Calculated properties

Task: estimate the rev-vdW-DF2 result for nitrogen replacing one host atom in the outermost plane of the copper (100) surface (N relaxes off the site).
Answer: height of N above the clean surface's top atoms 0.34 Å, displacement of N from the lattice site 1.93 Å, distance from N to the nearest Cu 1.86 Å, Bader charge of N -0.97 e and largest displacement of a host atom 0.18 Å

Task: estimate the rev-vdW-DF2 result for the N/Pt(111) penetration TS (2.1 N atoms/nm², between its most stable site on the surface and that up to 2.15 Å deep).
Answer: height of N above the clean surface's top atoms 0.23 Å, distance from N to the nearest Pt 1.89 Å and Bader charge of N -0.64 e